Computed values

La2C2N4O in C2/c, Ca substituting for La, 1 in 8 | r2SCAN+SOC | energy of substitution: 3.44 eV
diamond cubic tin, substitutional Ni, substituted fraction x = 1/32 | BEEF-vdW (remark: doubtful) | energy of substitution: 1.14 eV
Be4SeTe3 in P-4m2, S substituting for Te (site 1 of 2), 1 in 24 | DFT (PBEsol) | energy of substitution: -1.15 eV
ordered Ge0.125Si0.875 in R-3m, Sb at the Si position (next to 6 Si), substituted fraction x = 1/28 | BLYP (remark: doubtful: it includes the strain energy of another functional's geometry) | energy of substitution: 0.17 eV
La3Ru in Pnma, Cu at the Ru position, substituted fraction x = 1/8 | DFT (PBEsol) | energy of substitution: 0.52 eV
Ge4Mo3Si2 in C2/m, As at the Ge position (next to 3 Ge, 5 Mo and 2 Si), substituted fraction x = 1/12 | r2SCAN+SOC (remark: doubtful: it includes the strain energy of another functional's geometry) | energy of substitution: 0.25 eV
wolframite-type scandium tantalate, Al at the Sc position, substituted fraction x = 1/4 | DFT (r2SCAN) | energy of substitution: 2.14 eV
GaNi5Se8 in I-4m2, N at the Se position (next to 1 Ga and 3 Ni), substituted fraction x = 1/16 | optB88-vdW (remark: doubtful: it includes the strain energy of another functional's geometry) | energy of substitution: 1.72 eV